Computed values

wurtzite Al0.75Sc0.25N with Ga on 16.7% of the cation sites, (0001) film at +2% biaxial strain, one quasi-random Al28Sc12Ga8N48 cell by r2SCAN+rVV10 → average QTAIM atomic charge of Al 2.49 e, average QTAIM atomic charge of Ga 1.64 e, average QTAIM atomic charge of Sc 1.90 e, average QTAIM atomic charge of N -2.20 e
P42/nmc tetragonal Hf₀.₅Zr₀.₅O₂, Al on 6.25% of cation sites, compensating O vacancies on 1.56% of O sites, +3% biaxial strain relative to the polar phase's (111) plane, lowest-energy orientation for this phase, one Hf₁₅Zr₁₅Al₂O₆₃ SQS cell by r2SCAN+rVV10 (remark: the tetragonal cell is distorted, and is tetragonal only on average) → average QTAIM atomic charge of Al 2.59 e, average QTAIM atomic charge of Hf 2.72 e, average QTAIM atomic charge of Zr 2.70 e, average QTAIM atomic charge of O -1.37 e